First-principles data

crystal & symmetry & theory & E_f [eV per atom] \\
\hline
CsAu2P & Cmcm & N12 & -0.36 \\